Computed values

When UAs₂ in P4/nmm is calculated with rVV10, the formation enthalpy is -0.71 eV per atom. As measured, it has a formation enthalpy of -252 kJ/mol (298 K).

We ran BEEF-vdW on kesterite-type Cu₂ZnGeSe₄ and found that its formation enthalpy is -0.36 eV per atom.

We ran rVV10 on RbInS₂ in C2/c and found that its formation enthalpy is -1.01 eV per atom.

We ran PBE0 on Tl2BiP2S7 in C2/c and found that its formation enthalpy is -0.44 eV per atom.

When brownmillerite Sr₂Co₂O₅ in Ima2 is calculated with optB88-vdW, the formation enthalpy is -2.08 eV per atom.

We ran r2SCAN+D3 on alpha-ZnMoO₄ (remark: D3 may have made this false) and found that its formation enthalpy is -1.98 eV per atom. When it is measured, the formation enthalpy is -1.9687 eV/atom.

When A15 Nb₃Au is calculated with OFR2, the formation enthalpy is -0.12 eV per atom.

When L21 Ni₂NbGa is calculated with PET-OMat (a learned potential that was trained on PBE), at its own relaxed structure and not DFT's, the formation enthalpy is -0.34 eV per atom.